Simulation summary

compound, symmetry, case, method, remark, electron effective mass m* [m_e], expt.
cubic double perovskite Sr₂CdWO₆, Fm3̄m, P = 2 GPa, r2SCAN, -, 2.07, -
matlockite-type BaFCl, P4/nmm, -, PBEsol+D3, -, 0.58, -
In₂AlGaO₆, R3, -, LDA, -, 0.23, -
Ba₂ZrSnO₆, Fm3̄m, -, PBEsol, -, 0.46, -
Ge2SeTe, -, "sheet, -1% uniaxial strain in its plane, at right angles to a shortest lattice vector", r2SCAN+rVV10, doubtful, 0.13, -
SiO2, Cc, -, rev-vdW-DF2, -, 0.53, "SiO2 (amorphous): electron mass 0.5 m_e (film, tunnelling effective mass, thermally grown thin oxide, Fowler-Nordheim tunnelling)"
RbNaO8I2, R-3m, -, PBEsol, -, 0.59, -
InGaAl₂N₄, P4̄2m, +4.5% [110]/[001] shear strain, PBEsol, -, 0.20, -